Calculated properties

triclinic CuSiF6 (cupric hexafluorosilicate) (space group P-1, triclinic) / PBEsol / formation energy -2.51 eV per atom
Au2CdSiS2Se2 (space group Fmm2) / BLYP+D3 / formation energy -0.38 eV per atom
monoclinic Au2C2N2SeS (space group Pm, monoclinic) / HSE06 (remark: doubtful: it includes the strain energy of another functional's geometry) / formation energy 0.43 eV per atom
rhombohedral HfTi2Mo2N5 (space group R-3m, rhombohedral) / HSE06 / formation energy -1.10 eV per atom